Calculated properties

* a-InGaZnO4 model prepared by cooling at 270 K/ps, In atom (neighbours O at 2.02, 2.12, 2.18, 2.27, 2.28 and 2.30 Å; nearest metal In at 3.00 Å), pristine, quenched model 3: r²SCAN ΔSCF (remark: not checked against measurements; a learned potential made the glass) E_B(In 3d) − ⟨E_B(In 3d, defect-free film)⟩ -0.25 eV
* amorphous Al2O3/amorphous In3GaZn2O8 heterostructure, In atom (bonded to 5 O at 2.00 to 2.34 Å; 2.7 Å into the amorphous In3GaZn2O8 from the interface) in a stack: r²SCAN ΔSCF on HSE06 geometries (remark: atoms' shifts narrowly missed their lab check; one small model of the interface) ΔE_B(In 3d) referenced to the average line position inside the a-In3GaZn2O8 layer -0.04 eV
* bixbyite In2O3, nitrogen–vacancy complex (NO–VIn), charge +2, on the In site with 6 O at 2.13 to 2.23 Å, atom: In with 5 O at 2.07 to 2.17 Å, 2.3 Å from the defect: HSE06 ΔSCF on r²SCAN geometries (remark: such values missed their lab check, which had only other elements) In 3d core-level shift relative to the same site in the perfect crystal 1.16 eV, In 3d core-level shift with respect to the site-averaged pristine bulk value 1.18 eV
* amorphous InGaZnO_x (In/Ga/Zn molar ratio 4/2/3), nearest metal to an H on metal at an O vacancy holding two H (charge 0): HSE06 ΔSCF on r²SCAN geometries (remark: not checked against measurements; a learned potential made the glass) mean In 3d core-level binding-energy shift over 8 In sites (relative to the In mean in the defect-free film) -0.03 eV, In 3d BE shift vs. the defect-free film's In mean (lowest of 8 In sites) -0.30 eV, In 3d BE shift vs. the defect-free film's In mean (highest of 8 sites occupied by In) 0.12 eV, 1σ scatter in ΔE_B(In 3d) over 8 sites where the atom is In 0.14 eV
* amorphous In-Ga-Zn oxide (In:Ga:Zn = 4:1:1), In atom (neighbours O at 2.12, 2.12, 2.15, 2.30, 2.33 and 2.42 Å; nearest metal In at 3.18 Å; 2.7 Å from the defect) at interstitial H (charge +1; as a hydroxyl; nearest metals In at 2.6 Å, Zn at 2.6 Å, In at 2.7 Å, In at 2.8 Å and Ga at 3.2 Å): LAK ΔSCF on r²SCAN geometries (remark: not checked against measurements; a learned potential made the glass; without the cell's charged background, about 0.2 eV higher per unit of positive charge) E_B(In 3d) − ⟨E_B(In 3d, defect-free film)⟩ 0.58 eV
* amorphous InGaZnO_x (In/Ga/Zn molar ratio 5/1/6), In atom (neighbours O at 2.05, 2.13, 2.14, 2.18 and 2.19 Å; nearest metal Ga at 3.05 Å; 3.72 Å from the defect) at interstitial H (charge +1; as a hydroxyl; nearest metals Zn at 2.4 Å, Zn at 2.4 Å, In at 2.5 Å, Zn at 2.8 Å and In at 2.9 Å): LAK ΔSCF on r²SCAN geometries (remark: not checked against measurements; a learned potential made the glass; without the cell's charged background, about 0.2 eV higher per unit of positive charge) E_B(In 3d) − ⟨E_B(In 3d, defect-free film)⟩ 0.08 eV
* amorphous InGaZnO_x (In/Ga/Zn molar ratio 10/1/1), In atom (neighbours O at 2.02, 2.03 and 2.06 Å; H at 1.79 Å; nearest metal Ga at 3.37 Å; 1.79 Å from the defect) at an O vacancy holding one H (charge +1; as H on metal; the missing O was bonded to 3 In; nearest metals In at 1.8 Å, In at 2.2 Å, In at 2.3 Å, In at 3.2 Å and In at 3.6 Å): LAK ΔSCF on r²SCAN geometries (remark: not checked against measurements; a learned potential made the glass; without the cell's charged background, about 0.2 eV higher per unit of positive charge) E_B(In 3d) − ⟨E_B(In 3d, defect-free film)⟩ 0.58 eV
* amorphous InGaZnO_x (In/Ga/Zn molar ratio 2/3/1), In atom (with a share of the trapped electrons; neighbours O at 2.19, 2.21, 2.35 and 2.39 Å; nearest metal Ga at 2.83 Å; 3.14 Å from the defect) at interstitial H (charge -1; as a hydroxyl; nearest metals Ga at 2.5 Å, Ga at 2.6 Å, Ga at 2.6 Å, In at 2.9 Å and In at 2.9 Å): r²SCAN ΔSCF (remark: not checked against measurements; a learned potential made the glass; it may ionize in a larger cell; metals trap two of the electrons, and in HSE06 such forms are almost never as stable as charge +1; without the cell's charged background, about 0.2 eV higher per unit of positive charge) E_B(In 3d) − ⟨E_B(In 3d, defect-free film)⟩ -0.63 eV